Simulation summary

According to r2SCAN+rVV10, C$_3$N$_3$Br$_3$ (C2/c, No. 15) has a calculated direct band gap of 3.84 eV.
At the DFT-HSE06 level, Re$_2$Te$_3$S (P$\bar{1}$, No. 2) shows a calculated direct band gap of 1.32 eV.
At the r2SCAN+rVV10 level, Mn$_2$F$_7$ (P$\bar{1}$, No. 2) shows a calculated direct band gap of 0.87 eV.
At the DFT-r2SCAN level, Ra$_2$Fe$_2$O$_5$ (I4/mmm, No. 139) shows a calculated direct band gap of 1.43 eV.